Computed values

- bare Si(001)-2×1, band of the symmetric Si-H stretch of SiH2 bonded to two Si (one mode per cell) at the reacting site after the step SiH2(g) → SiH2* (at the two atoms of one dimer (bare Si and bare Si)), 2.4 nm² cell: DFT (PBEsol) (remark: not checked against measurements; the product may have lower forms) surface-normal component of the infrared intensity per cell 29 km/mol